Simulation summary

| formula | space group | method | remark | result |
|---|---|---|---|---|
| Ba5BiPd2 | #140 | DFT (r2SCAN) | metallic, and in good metals electrons carry most of the heat | bulk over shear modulus 2.53; longitudinal sound speed 2.46 km/s; transverse sound speed 1.25 km/s; mean sound speed 1.40 km/s; Debye temperature 124 K; minimum lattice thermal conductivity 0.24 W/(m K) |
| sodium nickel trifluoride (NaNiF3) | #62 | r2SCAN+U | - | gap slope with pressure 5.1 meV/GPa; computed gap slope with log volume -0.42 eV; computed least direct gap slope with log volume -0.47 eV; log moment slope with log volume 0.02; hydrostatic bulk modulus 82.1 GPa |
| C10H8AgN3O2 | P2/c | r2SCAN+rVV10 | - | hydrostatic bulk modulus 14.0 GPa |
| Al4Cu5 | #139 | DFT (r2SCAN) | - | shear modulus 51.0 GPa; Young's modulus 136 GPa; Poisson ratio 0.33; density 6.11 g/cm³; hydrostatic bulk modulus 133 GPa; universal anisotropy index 0.16 |
| ZrPt9Al2 | P4/mmm | DFT (r2SCAN) | - | reflectance (450 nm) 64 %; reflectance (550 nm) 61 %; reflectance (633 nm) 57 %; reflectance (650 nm) 57 % |
| potassium hexafluororhodate(IV) (K2RhF6) | #164 | hybrid DFT (HSE06) | - | sizes of the largest moments within atomic spheres (Rh) 0.63 μB |
| La9Mg5Ni4 | #123 | DFT (r2SCAN) | - | width of hyperbolic range 0.00 eV; mean interband ε2 from 800 to 2500 nm 45 |
| ScHfCo2Al4 | Amm2 | DFT (r2SCAN) | - | bulk modulus 131 GPa |